Calculated properties

When perovskite-type BaZrO3 co-doped on the Zr sublattice with 1 Ga and 1 Ta per 8 formula units (lowest-energy configuration found, zero stress, space group P4/m, pseudocubic axes with a ≤ b ≤ c) is calculated with PBEsol on r²SCAN+rVV10 geometries (remark: not checked against measurements; its symmetry isn't settled), the mean Z*aa(O) is -2.91 e, the mean oxygen dynamical effective charge along the b axis is -2.91 e and the ⟨Z*cc⟩ of O is -2.91 e.
When the reaction Si-H* + Y(MeCp)3 → Si-Y(MeCp)2* + MeCpH (ligand exchange on a hydrogen-ended surface) on dimerized silicon (100)-(2×1) with one Si–H bond per dimer atom (lateral cell size 1.18 nm²) is calculated with RPBE//r²SCAN+rVV10 (remark: not checked against measurements), the initial-state adsorption energy ΔE_ads (negative if energetically favourable) is 0.66 eV, the reaction energy from separated reactants to separated products is 1.10 eV, the energy of reaction ΔEr at the most favourable site studied (reactants and products both separated) is 1.13 eV, the reaction energy ΔEr before product desorption, referenced to the separated reactants is 1.95 eV and the desorption energy E_des of the gaseous product is -0.85 eV.